Computed values

We ran r²SCAN molecular dynamics on the recoil ejection of O from the surface of bare rutile TiO2(110) (kick along the outward normal to the O atom, which has 2 O-Ti bonds to the surface and is outermost, 1.15 nm² cell at 0 K, one trajectory after a recoil of 8.89 eV) and found that its maximum restoring force F_max on O is 6.32 eV/Å, its oxygen height increase Δh at peak force is 0.71 angstrom, its outgoing angle θ_out measured from the normal as the O gets clear of the surface is 1 °, its E_kin,∥(O) on clearing the surface is 0.00 eV, its substrate kinetic energy as the oxygen atom escapes from the surface is 1.04 eV and its max. displacement in the slab as the O gets clear is 0.29 angstrom. We ran r²SCAN molecular dynamics on the recoil ejection of O from the surface of bare (-111)-oriented monoclinic ZrO2 surface (kick 50° from the outward normal at a random open azimuth to the O atom, which has 2 O-Zr bonds to the surface and is outermost, 1.33 nm² cell at 0 K, one trajectory after a recoil of 16.78 eV) and found that its maximum restoring force F_max on O is 4.88 eV/Å, its oxygen height increase Δh at peak force is 1.15 angstrom, its outgoing angle θ_out measured from the normal as the O gets clear of the surface is 67 °, its E_kin,∥(O) on clearing the surface is 5.42 eV, its substrate kinetic energy as the oxygen atom escapes from the surface is 0.76 eV and its max. displacement in the slab as the O gets clear is 0.36 angstrom.